Computed values

- SiH3N(CH3)2(ads) → SiH2N(CH3)2(ads) + H(ads) on Si-terminated Mo5Si3(110): harmonic transition-state theory on optB88-vdW//rev-vdW-DF2 (remark: the same calculation in rev-vdW-DF2 missed its lab check on barriers; no saddle was found on the path) log10 of the forward rate constant in s⁻¹ at 200 °C 13.0, log10 of the forward rate constant in s⁻¹ at 300 °C 13.1, log10 of the forward rate constant in s⁻¹ at 400 °C 13.1, base-10 logarithm of the per-site reverse rate constant in s⁻¹ at 300 °C and unit coverages 6.8, reactive sticking coefficient at 300 °C (log10) 0.0
- the reaction H2* → 2 H* on Si-terminated hexagonal MoSi2(10-11): harmonic transition-state theory on optB88-vdW//rev-vdW-DF2 (remark: the same calculation in rev-vdW-DF2 missed its lab check on barriers) log10 of the forward rate constant in s⁻¹ at 200 °C 2.2, log10 of the forward rate constant in s⁻¹ at 300 °C 3.5, log10 of the forward rate constant in s⁻¹ at 400 °C 4.3, base-10 logarithm of the per-site reverse rate constant in s⁻¹ at 300 °C and unit coverages 0.1, reactive sticking coefficient at 300 °C (log10) -7.7
- reaction BC* → B* + C* on Si-terminated C54-TiSi2(111): harmonic transition-state theory on r2SCAN+rVV10//rev-vdW-DF2 (remark: the same calculation in rev-vdW-DF2 missed its lab check on barriers; the saddle has no imaginary mode on a rigid slab; the surface itself rearranges) log10 of the forward rate constant in s⁻¹ at 200 °C -3.9, log10 of the forward rate constant in s⁻¹ at 300 °C -0.9, log10 of the forward rate constant in s⁻¹ at 400 °C 1.2
- dissociation of adsorbed CO2 into adsorbed CO and O on Mo/N-terminated β-Mo2N(001): harmonic transition-state theory on r2SCAN+rVV10//rev-vdW-DF2 (remark: the same calculation in rev-vdW-DF2 missed its lab check on barriers; the barrier may be too low, as DFT didn't follow the whole path) log10 of the forward rate constant in s⁻¹ at 200 °C 6.3, log10 of the forward rate constant in s⁻¹ at 300 °C 7.5, log10 of the forward rate constant in s⁻¹ at 400 °C 8.3, base-10 logarithm of the per-site reverse rate constant in s⁻¹ at 300 °C and unit coverages 5.4, reactive sticking coefficient at 300 °C (log10) 0.0
- the reaction Si2H6* → SiH3SiH2* + H* on Si-terminated NbSi2(10-12): harmonic transition-state theory on RPBE//rev-vdW-DF2 (remark: it probably has a faster way to split) log10 of the forward rate constant in s⁻¹ at 200 °C 13.0, log10 of the forward rate constant in s⁻¹ at 300 °C 13.1, log10 of the forward rate constant in s⁻¹ at 400 °C 13.1, base-10 logarithm of the per-site reverse rate constant in s⁻¹ at 300 °C and unit coverages 7.1, reactive sticking coefficient at 300 °C (log10) -2.4
- reaction Ru(CH2CHCHCH2)(PhEt)* → Ru(cyclo[C(CH2CH2)CHCHCHCHCH])(CH2CHCHCH2)* + H* on Ru(10-15), PhEt: ethylbenzene: harmonic transition-state theory on r2SCAN+rVV10//rev-vdW-DF2 (remark: the same calculation in rev-vdW-DF2 missed its lab check on barriers; DFT didn't follow the whole path; further bonds break past the saddle) log10 of the forward rate constant in s⁻¹ at 200 °C 6.3, log10 of the forward rate constant in s⁻¹ at 300 °C 7.2, log10 of the forward rate constant in s⁻¹ at 400 °C 7.8, reactive sticking coefficient at 300 °C (log10) 0.0
- CH3O(ads) → HCHO(ads) + H(ads) on Si-terminated Mo3Si(110): harmonic transition-state theory on optB88-vdW//rev-vdW-DF2 (remark: the same calculation in rev-vdW-DF2 missed its lab check on barriers) log10 of the forward rate constant in s⁻¹ at 200 °C 0.4, log10 of the forward rate constant in s⁻¹ at 300 °C 2.4, log10 of the forward rate constant in s⁻¹ at 400 °C 3.8, base-10 logarithm of the per-site reverse rate constant in s⁻¹ at 300 °C and unit coverages 10.1
- reaction Mo(cyclo[CCHCHCHCH])(Cp)* → Mo(Cp)* + cyclo[CCHCHCHCH]* on Mo(321): harmonic transition-state theory on rev-vdW-DF2 (remark: this method missed its lab check on barriers) log10 of the forward rate constant in s⁻¹ at 200 °C 8.9, log10 of the forward rate constant in s⁻¹ at 300 °C 9.6, log10 of the forward rate constant in s⁻¹ at 400 °C 10.1, base-10 logarithm of the per-site reverse rate constant in s⁻¹ at 300 °C and unit coverages 7.9
- the reaction CH2C* → CH2* + C* on Ni-terminated δ-Ni2Si(100) (axes b < a < c): harmonic transition-state theory on RPBE//rev-vdW-DF2 log10 of the forward rate constant in s⁻¹ at 200 °C -4.8, log10 of the forward rate constant in s⁻¹ at 300 °C -1.7, log10 of the forward rate constant in s⁻¹ at 400 °C 0.4, base-10 logarithm of the per-site reverse rate constant in s⁻¹ at 300 °C and unit coverages 8.1
- the reaction Al(EtCp)* → Al* + (EtCp)* on Al/Ni-terminated NiAl(110): harmonic transition-state theory on rev-vdW-DF2 (remark: this method missed its lab check on barriers) log10 of the forward rate constant in s⁻¹ at 200 °C -4.9, log10 of the forward rate constant in s⁻¹ at 300 °C -1.7, log10 of the forward rate constant in s⁻¹ at 400 °C 0.5, base-10 logarithm of the per-site reverse rate constant in s⁻¹ at 300 °C and unit coverages 9.6, reactive sticking coefficient at 300 °C (log10) 0.0
- decomposition of adsorbed NH to adsorbed atomic H and N on silicon-terminated IrSi(011) (b < a < c axis convention): harmonic transition-state theory on rev-vdW-DF2 (remark: this method missed its lab check on barriers) log10 of the forward rate constant in s⁻¹ at 200 °C -1.3, log10 of the forward rate constant in s⁻¹ at 300 °C 1.2, log10 of the forward rate constant in s⁻¹ at 400 °C 3.0, base-10 logarithm of the per-site reverse rate constant in s⁻¹ at 300 °C and unit coverages 6.3
- surface reaction HCN_ads → CN_ads + H_ads on CoAl(110), Al/Co termination: harmonic transition-state theory on optB88-vdW//rev-vdW-DF2 (remark: the same calculation in rev-vdW-DF2 missed its lab check on barriers) log10 of the forward rate constant in s⁻¹ at 200 °C 4.2, log10 of the forward rate constant in s⁻¹ at 300 °C 5.9, log10 of the forward rate constant in s⁻¹ at 400 °C 7.1, base-10 logarithm of the per-site reverse rate constant in s⁻¹ at 300 °C and unit coverages 4.1, reactive sticking coefficient at 300 °C (log10) 0.0
- decomposition of SiH2N(CH3)2* into SiHN(CH3)2* and H* over Ni/Si-terminated NiSi(010) (lattice constants ordered b < a < c): harmonic transition-state theory on r2SCAN+rVV10//rev-vdW-DF2 (remark: the same calculation in rev-vdW-DF2 missed its lab check on barriers) log10 of the forward rate constant in s⁻¹ at 200 °C 12.1, log10 of the forward rate constant in s⁻¹ at 300 °C 12.3, log10 of the forward rate constant in s⁻¹ at 400 °C 12.5, base-10 logarithm of the per-site reverse rate constant in s⁻¹ at 300 °C and unit coverages 7.5
- reaction CoCp(CO)* → Co(CO)* + (Cp)* on Co(0001): harmonic transition-state theory on optB88-vdW//rev-vdW-DF2 (remark: the same calculation in rev-vdW-DF2 missed its lab check on barriers; the saddle has no imaginary mode on a rigid slab; the barrier may be far too high, as the path may not begin at the reactant's lowest pose) log10 of the forward rate constant in s⁻¹ at 200 °C 5.5, log10 of the forward rate constant in s⁻¹ at 300 °C 6.9, log10 of the forward rate constant in s⁻¹ at 400 °C 7.8, base-10 logarithm of the per-site reverse rate constant in s⁻¹ at 300 °C and unit coverages 10.4
- dissociation of adsorbed SiO into adsorbed O and Si on the Si-terminated PtSi(011) surface (lattice parameters b < a < c): harmonic transition-state theory on r2SCAN+rVV10//rev-vdW-DF2 (remark: the same calculation in rev-vdW-DF2 missed its lab check on barriers) log10 of the forward rate constant in s⁻¹ at 200 °C 0.3, log10 of the forward rate constant in s⁻¹ at 300 °C 2.6, log10 of the forward rate constant in s⁻¹ at 400 °C 4.1, reactive sticking coefficient at 300 °C (log10) 0.0
- CH3CH(CH3)CH(CH3)CH3(ads) → CH3CH(CH3)C(CH3)CH3(ads) + H(ads) on Al-terminated RuAl(100): harmonic transition-state theory on optB88-vdW//rev-vdW-DF2 (remark: the same calculation in rev-vdW-DF2 missed its lab check on barriers) log10 of the forward rate constant in s⁻¹ at 200 °C -6.1, log10 of the forward rate constant in s⁻¹ at 300 °C -3.0, log10 of the forward rate constant in s⁻¹ at 400 °C -0.9, base-10 logarithm of the per-site reverse rate constant in s⁻¹ at 300 °C and unit coverages -0.6, reactive sticking coefficient at 300 °C (log10) -13.7